We ran DFT-r2SCAN on an In atom (bonded to 5 O at 2.03 to 2.22 Å) in InGaZnO₄ (amorphous, low density, 5.53 g/cm³) (defect-free, quenched sample 1) (remark: such values missed their lab check, which had only other elements; a learned potential made the glass) and found that its QCC C_Q for In-115 is 228 MHz and its electric-field-gradient (EFG) asymmetry η is 0.85.